Simulation summary

An N atom (in C7H12HfNS; bonded to 2 C and Hf) of the adsorbed product of the step O-Hf(C5H5)(NMe2)2* + H2S → O-Hf(C5H5)(NMe2)(SH)* + HNMe2 (earlier: HfCp(NMe2)3 binds at O-H and loses NMe2 as HNMe2) on (101) surface of α-cristobalite SiO2 with a single-silanol density of 4.9 nm⁻² (adsorbed at a surface density of 0.61 × 10¹⁴ per cm²) was studied in HSE06 ΔSCF on r²SCAN+rVV10 geometries (remark: not checked against measurements; the product may have lower forms), where its N 1s core-level shift relative to N bonded to 2 C and one Hf in gas-phase CpHf(NMe2)3 equals 0.48 eV.